Calculated properties

Au substituting for Ag in MgAg2SiSSe3 (Cm) (1 in 8) was studied in DFT-r2SCAN, where its unit-cell parameter a equals 8.000 Å, its length of lattice vector b equals 8.090 Å, its cell length c equals 7.182 Å and its relative change in mean atomic volume equals -0.104 %.
orthorhombic Cr$_{4}$FeMgO$_{8}$ (Imm2) was studied in DFT-PBEsol, where its unit-cell parameter a equals 5.898 Å, its length of lattice vector b equals 5.920 Å and its cell length c equals 8.121 Å.
Ta2GeO6 (Cc) was studied in DFT-r2SCAN, where its unit-cell parameter a equals 16.90 Å, its length of lattice vector b equals 4.856 Å and its cell length c equals 5.547 Å.
Within DFT-PBEsol, TiNbMoCo (F-43m) is found to have a unit-cell parameter a of 6.143 Å, a ρ of 8.472 g/cm^3, an avg. NN distance r$_{NN}$ of 2.660 Å and a Co–neighbour distance averaged over the 8 closest atoms of 2.660 Å.